[r2SCAN meta-GGA] wurtzite BP (P63mc), -3.6% uniaxial strain along [0001], other dimensions held: lowest optical phonon at the zone centre (negative if imaginary) = 212.1 cm⁻¹, mean electronic relative permittivity = 8.662, long-wavelength refractive index (mean over directions) = 2.943, birefringence (extraordinary less ordinary index) = 0.028; vs measured: unstrained BP (F-43m): electronic permittivity = 7.8 (300 K), refractive index = 3.26 (at 514.5 nm, 298 K, Brewster angle)